When an ultrathin sheet of Mn<sub>2</sub>AsPS<sub>6</sub> is calculated with WC, the maximum local spin moment is 1.926 μ_B. We ran TPSS on a neutral B vacancy in Na<sub>3</sub>BN<sub>2</sub> [No. 14] (24-atom cell) (remark: doubtful: the cells may be in different spin or electronic states, so their differences needn't come from the stated change) and found that its maximum local spin moment is 0.107 μ_B. We ran PBEsol on beta-silicon nitride(0001) surface [No. 176] (4.4 Å film) and found that its IP is 5.9 eV. We ran HSE03 on the (11-20) surface of Mg2Cl3Br [P-6m2] (4.3 Å film) and found that its theoretical bandgap energy is 4.7 eV. When InAlO<sub>3</sub> [No. 9] is calculated with HSE06, the theoretical E<sub>g</sub>^dir is 4.092 eV. Experiment gives SiO2 (amorphous) an electron affinity of 0.9 eV (298 K). We ran MS2 on the (0001) face of quartz (silica) [No. 154] (11.0 Å film) and found that its electron affinity (EA) is 4.6 eV. We ran PBEsol on NbWO<sub>4</sub>(010) surface [No. 65] (14.1 Å film) and found that its γ<sub>surf</sub> is 1.2 J m⁻². When bulk CsCl (Pm-3m) is measured, the band gap is 8.4 eV (approximate, exciton absorption not clearly separated, optical absorption). We ran HSE06@PBE on the (110) surface of CsCl [Pm-3m] (11.2 Å film) and found that its theoretical bandgap energy is 5.7 eV. We ran PBE on a (001) slab of LaSe (lanthanum monoselenide) (about 9 Å thick) and found that its average DOS within approximately ±0.2 eV of the Fermi level is 0.489 states/eV per atom. When a sheet of HfMo2S6 is calculated with PET-OMAD-S (machine-learned potential), the maximum zone-centre vibrational frequency of the computational cell is 379.8 cm^-1. When LiAg<sub>3</sub> [No. 221] is calculated with optB88-vdW, the average DOS within approximately ±0.4 eV of the Fermi level is 0.289 states/eV per atom. When an ultrathin sheet of BiSbI<sub>6</sub> [No. 146] (2 layers) is calculated with HSE06@PBE, the theoretical bandgap energy is 2.8 eV.